Calculated properties

hydrogen interstitial (H_i) in a-In-Ga-Zn-O with In:Ga:Zn = 1:2:1 (171-atom supercell, sample 3) was studied in r2SCAN + transition-state theory (remark: a learned potential made the glass; the activation energy is too high, to judge by measurements), where its log10 diffusion coefficient (cm²/s) of the defect with charge +1 at T = 100 °C equals -18.2, its log10 diffusion coefficient (cm²/s) of the defect with charge +1 at T = 200 °C equals -14.6, its log10 diffusion coefficient (cm²/s) of the defect with charge +1 at T = 300 °C equals -12.2 and its log10 diffusion coefficient (cm²/s) of the defect with charge +1 at T = 400 °C equals -10.5.

Within DFT (LDA), Y-doped layered hexagonal Al0.67Sc0.33N (8.33% of cation sites, layers held flat) (no applied stress, one SQS realization with cell contents Al28Sc16Y4N48) (remark: not checked against measurements) is found to have a unit-cell parameter a of 3.463 angstrom and a c-axis lattice constant of 4.320 angstrom.